Calculations on an O atom (neighbours Ga at 1.84 Å (which has 4 O), Zn at 1.87 Å (4 O), Zn at 1.94 Å (5 O); 2.57 Å from the defect) at interstitial H (charge 0; as H on metal; nearest metals Zn at 2.0 Å, Ga at 2.5 Å, Zn at 2.6 Å, Ga at 2.8 Å and Ga at 3.2 Å) in amorphous InGaZnO<sub>4</sub> (a-InGaZnO<sub>4</sub>) with LAK on r2SCAN geometries (remark: a learned potential made the glass; the structure isn't a minimum in HSE06; this form is never the stable one in HSE06) yield a net s spin on the atom (in its PAW sphere) of 0.002 electrons and a net p spin on the atom (in its PAW sphere) of 0.051 electrons.